DFT results

| formula | space group | functional | remark | magnetization M [μB/atom] |
|---|---|---|---|---|
| Rb2HgF4 | Cmce | r2SCAN+rVV10 | - | 0.00 |
| TiMo2Sb | No. 129 | r2SCAN | - | 0.00 |
| α-AgVO3 | C2/c | r2SCAN+U | - | 0.00 |
| Pb3Ti4O12 | No. 148 | PBEsol | - | 0.00 |
| KCa2Ni2Os4P6 | No. 139 | r2SCAN | - | 0.00 |
| TlIn4O5(OH)Cl4 | Cmc21 | optB86b-vdW | - | 0.00 |
| Fe26Pt3 | No. 139 | r2SCAN | the magnetic order is undecided | 2.44 |
| Ba8Ti6O19(O2) | Pm | r2SCAN+U+rVV10 | - | 0.00 |
| Ni3Ga2Ge | No. 194 | r2SCAN | - | 0.00 |
| LiNi2O4 spinel | - | r2SCAN | the magnetic order is undecided | 0.00 |
| CaZr8Mo4Sn3B20 | No. 162 | r2SCAN | - | 0.00 |
| SbSe | No. 166 | r2SCAN+D4 | - | 0.00 |
| La2In3Pb5 | Cmmm | r2SCAN | - | 0.00 |
| Mg6Cd4Ti8O9 | No. 164 | r2SCAN | - | 0.00 |
| NbO | Pm-3m | r2SCAN | - | 0.00 |
| NaMo3Te3 | No. 176 | r2SCAN+rVV10 | - | 0.00 |